First-principles data

Formula	Case	Functional	d_min(Mo) at the lowest-energy domain-wall site [Å]	q_Bader(Mo) at the most stable domain-wall site [e]	Shortest molybdenum bond in the energetically preferred domain [Å]	net Bader charge of Mo in the lower-energy domain [e]
Mo-for-Nb substitution at a (11-20)-plane 180° domain wall in the R3c phase of LiNbO3	the Y wall, charge +1, defect at (0, 0, 0) of the non-polar parent's rhombohedral cell, one defect per 82 Å² of wall	r2SCAN+rVV10	1.79	2.88	1.79	2.88